Within optB88-vdW, the Zn-Hg-Sn compound Zn3HgSn8 (Pm-3m) (remark: doubtful) is found to have a DOS within ~0.4 eV of EF of 0.370 states/eV per atom.
Within DFT (LDA), aluminum hafnium zirconium nitride (Al4HfZrN4) (P2/m) is found to have a DOS within ~0.4 eV of EF of 0.263 states/eV per atom.
Within SCAN+rVV10, Pd8SnGe (C2/m) is found to have a DOS within ~0.4 eV of EF of 0.459 states/eV per atom.
Within WC, Y4As3S (Cmmm) is found to have a DOS within ~0.4 eV of EF of 0.227 states/eV per atom.
Within DFT-r2SCAN, trigonal BaSi2 (P-3m1) is found to have a DOS within ~0.4 eV of EF of 0.289 states/eV per atom.
tungsten aluminum gallium sulfide (W2AlGaS8) (Cm) was studied in rev-vdW-DF2, where its DOS within ~0.4 eV of EF equals 0.185 states/eV per atom.
Au (Fm-3m) was studied in LDA (VWN), where its DOS within ~0.4 eV of EF equals 0.327 states/eV per atom.
Within LDA+SOC, Ge-I is found to have a DOS within ~0.4 eV of EF of 0.046 states/eV per atom.
Within rVV10, Nb4TeS (Imma) is found to have a DOS within ~0.4 eV of EF of 0.660 states/eV per atom, a maximum zone-centre phonon frequency ω_max of the modelled cell of 299.7 cm-1 and an excess enthalpy over a mechanical mixture of P4/nmm Nb2Te and P4/nmm Nb2S of -7.461 meV/atom.
Within MGGAC, vanadium platinum silicide (VPtSi) (Pnma) (remark: not the ground state) is found to have a DOS within ~0.4 eV of EF of 0.530 states/eV per atom, a spin polarization ratio near the Fermi energy of 17.51 % and a largest atomic spin magnetic moment of 1.334 μ_B.
YRh2Al2 (Fmmm) was studied in DFT (LDA), where its DOS within ~0.4 eV of EF equals 0.501 states/eV per atom.
La6Sc2SO (Fm-3m) was studied in DFT-HSE06, where its DOS within ~0.4 eV of EF equals 0.934 states/eV per atom, its G_VRH equals 27.48 GPa, its Young's modulus (Voigt–Reuss–Hill average) equals 69.99 GPa, its maximum zone-centre phonon frequency ω_max of the modelled cell equals 322.9 cm-1, its Poisson's ratio νH in the Hill approximation equals 0.274 and its longitudinal wave speed cL in a polycrystal equals 4.092 km/s.
Within DFT-PBEsol, Sr8IrRu3 (Pm-3m) is found to have a DOS within ~0.4 eV of EF of 0.865 states/eV per atom, a G_VRH of 15.93 GPa, a Young's modulus (Voigt–Reuss–Hill average) of 41.84 GPa, a maximum zone-centre phonon frequency ω_max of the modelled cell of 158.1 cm-1, a Poisson's ratio νH in the Hill approximation of 0.314 and a longitudinal wave speed cL in a polycrystal of 3.265 km/s.
Within SG4, tantalum tungsten nitride (Ta5W3N8) (C2/m) is found to have a DOS within ~0.4 eV of EF of 0.355 states/eV per atom and an excess enthalpy over a mechanical mixture of P63mc WN and P63mc TaN of -18.21 meV/atom.
Within AM05, cesium potassium bismuth fluoride (CsKBiF6) (P3m1) (remark: doubtful: the average over energy may be far from the value at the Fermi level itself, and can even change the other way) is found to have a DOS within ~0.4 eV of EF of 0.298 states/eV per atom.
Within DFT-HSE06, Ca4Au4As3P (Fmm2) is found to have a DOS within ~0.4 eV of EF of 0.166 states/eV per atom and an excess enthalpy over a mechanical mixture of P-6m2 CaAuAs and P-6m2 CaAuP of -0.084 meV/atom.
HfZr3Zn2In2 (I4mm) was studied in r2SCAN+rVV10, where its DOS within ~0.4 eV of EF equals 0.758 states/eV per atom and its excess enthalpy over a mechanical mixture of P4/mmm Zr2ZnIn and P4/mmm Hf2ZnIn equals -1.373 meV/atom.
Within AM05, MnCN2 (P-6m2) (keeping the FeCN2 lattice) is found to have a DOS within ~0.4 eV of EF of 0.467 states/eV per atom and a largest atomic spin magnetic moment of 3.562 μ_B.
Pt4NiPd3Si4 (I-42m) was studied in AM05, where its DOS within ~0.4 eV of EF equals 0.184 states/eV per atom.
Within DFT-PBEsol, molybdenum tungsten hydride (Mo5WH6) (P-62m) is found to have a DOS within ~0.4 eV of EF of 0.458 states/eV per atom, a G_VRH of 161.0 GPa, a Young's modulus (Voigt–Reuss–Hill average) of 406.4 GPa, a maximum zone-centre phonon frequency ω_max of the modelled cell of 1098 cm-1, an excess enthalpy over a mechanical mixture of P63/mmc WH and P63/mmc MoH of -1.220 meV/atom and a Poisson's ratio νH in the Hill approximation of 0.262.
Within DFT-r2SCAN, the La-Pd-Zn-Ga compound LaPdZnGa2 (F222) is found to have a DOS within ~0.4 eV of EF of 0.584 states/eV per atom.
Within SCAN, Si5C (P-6m2) (uniaxial [1-100] strain of -1%) is found to have a DOS within ~0.4 eV of EF of 0.108 states/eV per atom.
Within DFT-HSE06, Ir3Ge (I4/mcm) is found to have a DOS within ~0.4 eV of EF of 0.405 states/eV per atom, a G_VRH of 137.8 GPa, a Young's modulus (Voigt–Reuss–Hill average) of 361.8 GPa, an elastic constant C11 of 501.3 GPa, an elastic constant C12 of 228.4 GPa and an elastic constant C13 of 226.7 GPa.
Within DFT-HSE06, AgRhCu3 (P2/m) is found to have a DOS within ~0.4 eV of EF of 0.416 states/eV per atom and an excess enthalpy over a mechanical mixture of R-3m Rh2Cu3 and R-3m Ag2Cu3 of 93.75 meV/atom.